Computed values

Y2AlN3 [Immm] was studied in rev-vdW-DF2, where its V/N equals 12.7 Å3/atom.
Within HISS, PtNiGe2Si2 [R-3m] is found to have a V/N of 15.3 Å3/atom.
double perovskite strontium aluminum niobate was studied in PET-OMAD-S (machine-learned potential), where its V/N equals 11.7 Å3/atom.
Within r²SCAN, CsZnAs [P-6m2] is found to have a V/N of 30.7 Å3/atom.